DFT results

## bare TiN(100), GaCl3 adsorbed on a full inhibitor layer of butanethiol (bound by BuSH → C4H9S* + ½ H2; 5.6 per nm²), less one molecule per cell,, 1.78 nm² cell, gas at 10 Pa
transition-state theory on r2SCAN+rVV10 results
remark: not checked against measurements; the reference layer relaxed to a lower form; with estimated vibrations
log10 of the equilibrium fractional coverage by the intact molecule at 250 °C, ignoring reactions: -8.1

## W(110), with half a layer of O in threefold hollows (2×1), HfCl4 adsorbed on a full inhibitor layer of aniline (bound by aniline → C6H6N* + ½ H2; 3.5 per nm²), less one molecule per cell,, 1.70 nm² cell, gas at 10 Pa
transition-state theory on optB88-vdW//r2SCAN+rVV10 results
remark: not checked against measurements; the inhibitors move aside, over an unknown barrier; with estimated vibrations
log10 of the equilibrium fractional coverage by the intact molecule at 250 °C, ignoring reactions: -5.7